DFT results

the aqueous cleavage of the Si-Ge bond of SiH3-GeH3 (a cluster model of SiGe) by HF with H3O⁺ (3 further explicit waters, etchant at 1 mol/L, its parts already together, an alternative to the lowest path found, associative path) was studied in LC-ωPBE-D3(BJ)/SMD//B3LYP-D4 (remark: this method missed its lab check; ωB97M-V's barriers for Ge and SiGe are far above those from measured etch rates), where its ΔG‡ at 25 °C (maximum rise in G from the reactants or any prior minimum) equals 144.0 kJ/mol.
solid aluminum acetylacetonate (Al(acac)3) (molecular crystal, SG P21/c, 12 f.u./primitive cell) was studied in r2SCAN-D4//rev-vdW-DF2 (remark: the same calculation in rev-vdW-DF2 missed its lab check on differences between like compounds), where its static sublimation energy without vibrational contributions equals 132.0 kJ/mol, its estimated sublimation enthalpy ΔH_sub at 298 K (static ΔE_sub − 2RT) equals 127.1 kJ/mol and its D4 dispersion contribution to the static sublimation energy equals 80.1 kJ/mol.